Calculated properties

HSE06+BSE run on CaLiCl3 (R3c) finished: ground-state direct-exciton binding energy = 1.022 eV, lowest dipole-allowed exciton energy = 6.202 eV, RI at 589 nm (incl. excitons) = 1.826
PET-MAD-S 1.6 (machine-learned potential) run on WMoBC2 (Imm2), (1+1) SL finished: VRH shear modulus G = 133.1 GPa, Hill-averaged Young's modulus = 350.4 GPa, maximum phonon frequency at Γ (simulation cell) = 800.9 cm-1, isotropic Poisson ratio (VRH) = 0.316, isotropic aggregate VP = 6.612 km/s, S-wave velocity of the polycrystalline material = 3.427 km/s